Relaxed structures from a DFT study of a neutral Zn atom on Ga's site in clean GaAs(001)-c(4×4)β, strained by +3.0% in its plane

They can include metastable forms and reference structures, such as a clean host or a free molecule. Learned potentials proposed many of the starting structures, and made any amorphous part.

A slab (As62Ga47H12Zn, net moment 0.5 μB), relaxed in r2SCAN+rVV10 with the first 28 atoms held:
122
Lattice="11.6343 0 0 0 11.6343 0 0 0 32.5" pbc="T T F"
H 3.525 0.616 6
H 9.342 0.616 6
H 5.201 2.292 6
H 11.018 2.292 6
H 0.616 3.525 6
H 6.433 3.525 6
H 3.525 6.433 6
H 9.342 6.433 6
H 5.201 8.109 6
H 11.018 8.109 6
H 0.616 9.342 6
H 6.433 9.342 6
As 4.363 1.454 6.968
As 10.18 1.454 6.968
As 1.454 4.363 6.968
As 7.271 4.363 6.968
As 4.363 7.271 6.968
As 10.18 7.271 6.968
As 1.454 10.18 6.968
As 7.271 10.18 6.968
Ga 0 0 8.35
Ga 5.817 0 8.35
Ga 2.909 2.909 8.35
Ga 8.726 2.909 8.35
Ga 0 5.817 8.35
Ga 5.817 5.817 8.35
Ga 2.909 8.726 8.35
Ga 8.726 8.726 8.35
As 1.46 1.422 9.716
As 7.277 1.42 9.727
As 4.323 4.368 9.721
As 10.146 4.364 9.723
As 1.458 7.237 9.722
As 7.275 7.242 9.714
As 4.33 10.183 9.717
As 10.143 10.182 9.721
Ga 5.801 2.903 11.086
Ga 11.592 2.857 11.082
Ga 8.645 5.745 11.121
Ga 2.841 5.752 11.126
Ga 5.793 8.701 11.069
Ga 11.602 8.694 11.078
Ga 2.852 11.578 11.115
Ga 8.687 11.587 11.135
As 4.331 1.412 12.444
As 4.324 7.243 12.441
As 10.136 7.222 12.443
As 10.135 1.429 12.462
As 1.385 4.309 12.486
As 7.23 4.306 12.497
As 1.414 10.125 12.48
As 7.216 10.132 12.481
Ga 2.87 2.858 13.824
Zn 8.707 2.88 13.837
Ga 5.785 5.784 13.798
Ga 2.888 8.686 13.837
Ga 8.688 8.676 13.827
Ga 11.589 11.617 13.797
Ga 11.569 5.776 13.865
Ga 5.771 11.597 13.861
As 1.408 1.417 15.206
As 7.235 1.423 15.159
As 4.328 4.326 15.171
As 10.129 4.327 15.219
As 1.42 7.237 15.184
As 7.235 7.224 15.211
As 4.32 10.135 15.235
As 10.137 10.152 15.171
Ga 5.779 2.844 16.52
Ga 2.866 5.765 16.537
Ga 11.604 8.711 16.534
Ga 8.675 11.619 16.521
Ga 11.596 2.899 16.578
Ga 8.702 5.783 16.593
Ga 5.799 8.677 16.599
Ga 2.86 11.608 16.593
As 10.147 1.392 17.926
As 4.315 1.454 17.945
As 7.205 4.29 17.922
As 4.293 7.204 17.932
As 10.178 7.277 17.938
As 1.382 10.154 17.947
As 7.267 10.176 17.94
As 1.456 4.321 17.952
Ga 8.684 2.846 19.271
Ga 5.699 5.689 19.289
Ga 11.631 5.794 19.28
Ga 2.845 8.686 19.281
Ga 8.782 8.785 19.302
Ga 5.787 11.632 19.278
Ga 2.868 2.869 19.377
Ga 11.598 11.618 19.365
As 7.237 7.236 20.428
As 10.203 4.272 20.577
As 4.27 10.205 20.581
As 1.416 1.422 20.745
As 7.238 1.422 20.712
As 1.42 7.24 20.717
As 4.286 4.283 20.851
As 10.191 10.201 20.852
Ga 8.692 5.785 21.707
Ga 5.786 8.692 21.707
Ga 11.586 2.891 22.119
Ga 2.884 11.592 22.119
Ga 8.792 0.189 22.187
Ga 5.683 2.659 22.185
Ga 2.662 5.684 22.185
Ga 0.181 8.798 22.186
As 7.296 4.481 23.225
As 9.994 7.185 23.222
As 4.481 7.295 23.223
As 7.181 9.998 23.224
As 4.297 1.243 23.689
As 10.179 1.604 23.692
As 1.241 4.301 23.688
As 1.6 10.181 23.69
As 6.333 6.334 24.638
As 8.141 8.142 24.638
As 9.076 3.573 24.727
As 10.909 5.405 24.725
As 3.569 9.076 24.724
As 5.4 10.909 24.726

A slab (As62Ga47H12Zn, net moment 0.7 μB), relaxed in r2SCAN+rVV10 with the first 28 atoms held:
122
Lattice="11.6343 0 0 0 11.6343 0 0 0 32.5" pbc="T T F"
H 3.525 0.616 6
H 9.342 0.616 6
H 5.201 2.292 6
H 11.018 2.292 6
H 0.616 3.525 6
H 6.433 3.525 6
H 3.525 6.433 6
H 9.342 6.433 6
H 5.201 8.109 6
H 11.018 8.109 6
H 0.616 9.342 6
H 6.433 9.342 6
As 4.363 1.454 6.968
As 10.18 1.454 6.968
As 1.454 4.363 6.968
As 7.271 4.363 6.968
As 4.363 7.271 6.968
As 10.18 7.271 6.968
As 1.454 10.18 6.968
As 7.271 10.18 6.968
Ga 0 0 8.35
Ga 5.817 0 8.35
Ga 2.909 2.909 8.35
Ga 8.726 2.909 8.35
Ga 0 5.817 8.35
Ga 5.817 5.817 8.35
Ga 2.909 8.726 8.35
Ga 8.726 8.726 8.35
As 1.459 1.421 9.725
As 7.278 1.422 9.718
As 4.327 4.365 9.73
As 10.142 4.367 9.713
As 1.459 7.241 9.719
As 7.274 7.237 9.717
As 4.328 10.179 9.714
As 10.146 10.186 9.723
Ga 5.776 2.855 11.09
Ga 11.617 2.906 11.08
Ga 2.825 5.745 11.135
Ga 8.662 5.753 11.113
Ga 5.785 8.694 11.069
Ga 11.611 8.701 11.078
Ga 2.874 11.586 11.125
Ga 8.666 11.58 11.125
As 10.15 1.426 12.445
As 4.328 7.231 12.444
As 10.132 7.236 12.44
As 4.318 1.416 12.462
As 1.4 4.302 12.502
As 7.215 4.315 12.481
As 1.411 10.138 12.483
As 7.219 10.119 12.479
Zn 2.874 2.856 13.825
Ga 8.698 2.876 13.835
Ga 11.583 5.775 13.808
Ga 2.887 8.686 13.835
Ga 8.689 8.677 13.829
Ga 5.76 11.599 13.809
Ga 5.772 5.786 13.856
Ga 11.601 11.616 13.85
As 1.42 1.421 15.189
As 7.226 1.416 15.18
As 4.315 4.321 15.155
As 10.142 4.33 15.23
As 1.417 7.224 15.18
As 7.239 7.238 15.217
As 4.323 10.148 15.23
As 10.135 10.14 15.178
Ga 5.76 2.894 16.521
Ga 2.887 5.758 16.525
Ga 11.613 8.702 16.534
Ga 8.695 11.611 16.538
Ga 11.614 2.845 16.576
Ga 8.679 5.787 16.605
Ga 5.788 8.686 16.6
Ga 2.837 11.613 16.579
As 10.143 1.39 17.947
As 4.316 1.455 17.928
As 1.45 4.319 17.933
As 7.208 4.29 17.942
As 4.288 7.212 17.937
As 10.181 7.266 17.934
As 7.262 10.183 17.939
As 1.385 10.146 17.952
Ga 5.779 0.005 19.277
Ga 8.684 2.846 19.29
Ga 5.692 5.698 19.293
Ga 0 5.784 19.277
Ga 2.845 8.686 19.29
Ga 8.78 8.781 19.295
Ga 2.865 2.866 19.361
Ga 11.603 11.608 19.369
As 7.236 7.24 20.429
As 10.205 4.273 20.586
As 4.269 10.209 20.587
As 1.418 1.421 20.742
As 7.23 1.422 20.719
As 1.418 7.234 20.718
As 4.278 4.282 20.846
As 10.189 10.193 20.852
Ga 8.69 5.788 21.711
Ga 5.785 8.695 21.711
Ga 11.59 2.886 22.12
Ga 2.882 11.593 22.121
Ga 8.791 0.183 22.186
Ga 5.674 2.662 22.186
Ga 2.659 5.678 22.186
Ga 0.18 8.795 22.186
As 7.293 4.483 23.224
As 9.994 7.183 23.228
As 4.479 7.297 23.224
As 7.179 9.998 23.229
As 4.289 1.249 23.692
As 10.179 1.597 23.688
As 1.245 4.293 23.691
As 1.592 10.183 23.689
As 6.331 6.335 24.639
As 8.141 8.145 24.641
As 9.074 3.567 24.723
As 10.908 5.399 24.725
As 3.563 9.077 24.723
As 5.395 10.912 24.725

A slab (As62Ga47H12Zn), relaxed in r2SCAN+rVV10 with the first 28 atoms held:
122
Lattice="11.6343 0 0 0 11.6343 0 0 0 32.5" pbc="T T F"
H 3.525 0.616 6
H 9.342 0.616 6
H 5.201 2.292 6
H 11.018 2.292 6
H 0.616 3.525 6
H 6.433 3.525 6
H 3.525 6.433 6
H 9.342 6.433 6
H 5.201 8.109 6
H 11.018 8.109 6
H 0.616 9.342 6
H 6.433 9.342 6
As 4.363 1.454 6.968
As 10.18 1.454 6.968
As 1.454 4.363 6.968
As 7.271 4.363 6.968
As 4.363 7.271 6.968
As 10.18 7.271 6.968
As 1.454 10.18 6.968
As 7.271 10.18 6.968
Ga 0 0 8.35
Ga 5.817 0 8.35
Ga 2.909 2.909 8.35
Ga 8.726 2.909 8.35
Ga 0 5.817 8.35
Ga 5.817 5.817 8.35
Ga 2.909 8.726 8.35
Ga 8.726 8.726 8.35
As 1.46 1.417 9.722
As 7.278 1.416 9.725
As 4.325 4.37 9.727
As 10.143 4.369 9.721
As 1.461 7.234 9.725
As 7.277 7.233 9.72
As 4.325 10.186 9.721
As 10.143 10.188 9.727
Ga 5.785 2.874 11.077
Ga 11.6 2.875 11.07
Ga 2.838 5.748 11.132
Ga 8.653 5.746 11.12
Ga 5.781 8.689 11.067
Ga 11.6 8.69 11.077
Ga 2.84 11.564 11.123
Ga 8.653 11.563 11.132
As 10.129 7.223 12.448
As 4.319 1.407 12.451
As 10.136 1.417 12.451
As 1.39 4.301 12.494
As 7.215 4.307 12.494
As 4.324 7.231 12.452
As 1.401 10.12 12.493
As 7.206 10.111 12.491
Ga 2.867 2.852 13.845
Ga 11.565 5.771 13.846
Ga 8.672 8.656 13.847
Ga 5.755 11.58 13.846
Ga 11.584 11.599 13.838
Ga 8.69 2.864 13.853
Ga 5.766 5.781 13.851
Ga 2.879 8.675 13.853
As 1.409 1.403 15.22
As 7.223 1.399 15.194
As 4.314 4.318 15.205
As 10.128 4.322 15.244
As 1.404 7.218 15.194
As 7.222 7.216 15.242
As 4.317 10.133 15.244
As 10.126 10.13 15.188
Ga 5.782 2.864 16.57
Ga 11.597 2.859 16.606
Ga 2.859 5.777 16.575
Ga 8.651 5.752 16.639
Ga 5.757 8.656 16.634
Ga 11.594 8.689 16.554
Ga 2.854 11.591 16.613
Ga 8.684 11.589 16.559
As 10.159 7.252 17.947
As 4.306 1.443 17.958
As 10.145 1.369 17.954
As 1.442 4.304 17.963
As 7.187 4.287 17.977
As 4.289 7.188 17.971
As 1.368 10.142 17.96
As 7.252 10.157 17.953
Ga 8.664 2.83 19.268
Zn 5.643 5.647 19.318
Ga 11.613 5.773 19.294
Ga 2.832 8.66 19.268
Ga 8.766 8.763 19.339
Ga 5.773 11.615 19.294
Ga 2.854 2.851 19.412
Ga 11.591 11.592 19.387
As 7.217 7.215 20.392
As 10.18 4.253 20.589
As 4.255 10.179 20.589
As 7.216 1.41 20.72
As 1.412 7.213 20.72
As 1.397 1.396 20.762
As 4.258 4.257 20.864
As 10.184 10.183 20.863
Ga 8.658 5.785 21.692
Ga 5.786 8.658 21.692
Ga 11.564 2.868 22.128
Ga 2.866 11.562 22.127
Ga 8.764 0.162 22.187
Ga 5.634 2.644 22.178
Ga 2.643 5.63 22.179
Ga 0.164 8.762 22.185
As 7.265 4.467 23.211
As 9.974 7.162 23.227
As 4.469 7.262 23.211
As 7.165 9.973 23.228
As 4.293 1.2 23.693
As 10.139 1.586 23.691
As 1.203 4.289 23.698
As 1.589 10.135 23.691
As 6.313 6.312 24.631
As 8.129 8.127 24.636
As 9.033 3.554 24.718
As 10.874 5.384 24.73
As 3.556 9.031 24.718
As 5.385 10.874 24.728

A slab (As62Ga47H12Zn), relaxed in r2SCAN+rVV10 with the first 28 atoms held:
122
Lattice="11.6343 0 0 0 11.6343 0 0 0 32.5" pbc="T T F"
H 3.525 0.616 6
H 9.342 0.616 6
H 5.201 2.292 6
H 11.018 2.292 6
H 0.616 3.525 6
H 6.433 3.525 6
H 3.525 6.433 6
H 9.342 6.433 6
H 5.201 8.109 6
H 11.018 8.109 6
H 0.616 9.342 6
H 6.433 9.342 6
As 4.363 1.454 6.968
As 10.18 1.454 6.968
As 1.454 4.363 6.968
As 7.271 4.363 6.968
As 4.363 7.271 6.968
As 10.18 7.271 6.968
As 1.454 10.18 6.968
As 7.271 10.18 6.968
Ga 0 0 8.35
Ga 5.817 0 8.35
Ga 2.909 2.909 8.35
Ga 8.726 2.909 8.35
Ga 0 5.817 8.35
Ga 5.817 5.817 8.35
Ga 2.909 8.726 8.35
Ga 8.726 8.726 8.35
As 1.459 1.419 9.722
As 7.276 1.421 9.723
As 4.329 4.367 9.725
As 10.143 4.369 9.721
As 1.458 7.236 9.723
As 7.277 7.235 9.721
As 4.327 10.185 9.719
As 10.145 10.184 9.725
Ga 5.793 2.882 11.085
Ga 11.602 2.877 11.073
Ga 2.84 5.751 11.124
Ga 8.659 5.751 11.126
Ga 5.785 8.694 11.071
Ga 11.597 8.686 11.084
Ga 2.844 11.567 11.12
Ga 8.659 11.569 11.124
As 4.323 1.408 12.448
As 10.137 1.415 12.446
As 4.32 7.232 12.443
As 1.395 4.307 12.486
As 7.222 4.313 12.501
As 10.131 7.223 12.46
As 1.402 10.122 12.489
As 7.212 10.124 12.483
Ga 2.869 2.855 13.835
Ga 2.88 8.675 13.846
Ga 5.765 11.589 13.846
Ga 11.585 11.6 13.835
Ga 8.719 2.88 13.859
Ga 11.559 5.75 13.86
Ga 5.781 5.811 13.851
Ga 8.658 8.659 13.851
As 1.417 1.403 15.213
As 7.23 1.415 15.192
As 4.323 4.321 15.185
As 1.403 7.224 15.192
As 7.235 7.217 15.24
As 4.315 10.139 15.238
As 10.133 10.13 15.186
As 10.122 4.33 15.26
Ga 2.854 5.759 16.549
Ga 8.694 11.599 16.549
Ga 5.768 2.863 16.571
Ga 11.593 2.869 16.569
Zn 8.67 5.784 16.62
Ga 5.795 8.668 16.581
Ga 11.6 8.695 16.572
Ga 2.857 11.595 16.603
As 10.143 1.39 17.946
As 7.199 4.292 17.925
As 4.293 7.199 17.937
As 10.165 7.258 17.922
As 7.259 10.164 17.943
As 4.306 1.438 17.95
As 1.433 4.314 17.951
As 1.386 10.151 17.956
Ga 8.654 2.848 19.271
Ga 5.693 5.664 19.287
Ga 11.613 5.811 19.272
Ga 2.842 8.675 19.287
Ga 8.801 8.767 19.289
Ga 5.785 11.621 19.285
Ga 2.854 2.864 19.373
Ga 11.595 11.607 19.374
As 7.232 7.229 20.416
As 10.192 4.27 20.569
As 4.268 10.194 20.588
As 7.232 1.407 20.722
As 1.419 7.23 20.723
As 1.408 1.418 20.75
As 4.266 4.276 20.856
As 10.185 10.194 20.858
Ga 8.683 5.781 21.703
Ga 5.787 8.678 21.707
Ga 11.573 2.89 22.112
Ga 2.876 11.585 22.119
Ga 8.787 0.175 22.192
Ga 5.671 2.653 22.179
Ga 2.653 5.675 22.19
Ga 0.176 8.792 22.182
As 7.285 4.477 23.222
As 9.986 7.178 23.223
As 4.479 7.284 23.226
As 7.179 9.985 23.227
As 4.293 1.234 23.686
As 10.168 1.601 23.688
As 1.227 4.294 23.688
As 1.593 10.171 23.69
As 6.328 6.325 24.641
As 8.138 8.135 24.643
As 9.063 3.566 24.724
As 10.897 5.399 24.724
As 3.563 9.067 24.721
As 5.396 10.901 24.722

A slab (As62Ga47H12Zn, net moment 0.5 μB), relaxed in r2SCAN+rVV10 with the first 28 atoms held:
122
Lattice="11.6343 0 0 0 11.6343 0 0 0 32.5" pbc="T T F"
H 3.525 0.616 6
H 9.342 0.616 6
H 5.201 2.292 6
H 11.018 2.292 6
H 0.616 3.525 6
H 6.433 3.525 6
H 3.525 6.433 6
H 9.342 6.433 6
H 5.201 8.109 6
H 11.018 8.109 6
H 0.616 9.342 6
H 6.433 9.342 6
As 4.363 1.454 6.968
As 10.18 1.454 6.968
As 1.454 4.363 6.968
As 7.271 4.363 6.968
As 4.363 7.271 6.968
As 10.18 7.271 6.968
As 1.454 10.18 6.968
As 7.271 10.18 6.968
Ga 0 0 8.35
Ga 5.817 0 8.35
Ga 2.909 2.909 8.35
Ga 8.726 2.909 8.35
Ga 0 5.817 8.35
Ga 5.817 5.817 8.35
Ga 2.909 8.726 8.35
Ga 8.726 8.726 8.35
As 1.458 1.422 9.719
As 7.277 1.415 9.718
As 4.328 4.368 9.73
As 10.15 4.366 9.714
As 1.455 7.235 9.719
As 7.273 7.237 9.723
As 4.331 10.186 9.713
As 10.146 10.184 9.724
Ga 5.814 2.89 11.087
Ga 11.609 2.886 11.072
Ga 8.654 5.737 11.122
Ga 2.859 5.78 11.135
Ga 5.765 8.685 11.08
Ga 11.605 8.692 11.078
Ga 2.855 11.576 11.115
Ga 8.659 11.57 11.126
As 4.327 1.416 12.445
As 10.149 1.418 12.444
As 10.131 7.228 12.444
As 1.404 4.311 12.484
As 7.216 4.321 12.497
As 4.336 7.231 12.459
As 1.406 10.134 12.481
As 7.215 10.114 12.483
Ga 8.693 2.883 13.808
Zn 5.781 5.799 13.827
Ga 11.578 5.78 13.836
Ga 2.898 8.679 13.809
Ga 5.768 11.59 13.836
Ga 11.597 11.609 13.826
Ga 2.878 2.861 13.851
Ga 8.684 8.669 13.857
As 1.414 1.408 15.211
As 7.235 1.42 15.18
As 4.331 4.328 15.152
As 10.129 4.331 15.231
As 1.426 7.229 15.18
As 7.232 7.224 15.2
As 4.329 10.131 15.232
As 10.147 10.147 15.179
Ga 5.748 2.875 16.521
Ga 2.875 5.74 16.523
Ga 11.617 8.701 16.535
Ga 8.7 11.61 16.539
Ga 11.604 2.873 16.588
Ga 8.67 5.817 16.594
Ga 5.825 8.671 16.589
Ga 2.871 11.597 16.594
As 4.325 1.445 17.947
As 10.151 1.39 17.944
As 7.203 4.293 17.923
As 4.297 7.201 17.917
As 10.189 7.266 17.94
As 1.392 10.146 17.95
As 7.268 10.185 17.944
As 1.447 4.321 17.951
Ga 8.682 2.852 19.278
Ga 5.695 5.694 19.285
Ga -0.001 5.791 19.29
Ga 2.857 8.676 19.278
Ga 8.787 8.782 19.295
Ga 5.792 11.631 19.291
Ga 2.868 2.864 19.369
Ga 11.609 11.608 19.371
As 7.24 7.236 20.424
As 10.201 4.273 20.587
As 4.276 10.197 20.586
As 1.421 1.419 20.747
As 7.24 1.424 20.72
As 1.429 7.236 20.72
As 4.284 4.282 20.847
As 10.196 10.193 20.853
Ga 8.69 5.788 21.714
Ga 5.792 8.686 21.713
Ga 11.59 2.886 22.12
Ga 2.887 11.586 22.119
Ga 8.799 0.185 22.187
Ga 5.68 2.66 22.185
Ga 2.663 5.676 22.187
Ga 0.189 8.796 22.186
As 7.296 4.483 23.23
As 9.999 7.183 23.226
As 4.487 7.292 23.229
As 7.186 9.995 23.226
As 4.296 1.243 23.686
As 10.184 1.596 23.693
As 1.247 4.292 23.69
As 1.6 10.18 23.693
As 6.339 6.335 24.646
As 8.149 8.146 24.643
As 9.078 3.568 24.726
As 10.912 5.4 24.725
As 3.572 9.075 24.725
As 5.404 10.91 24.724
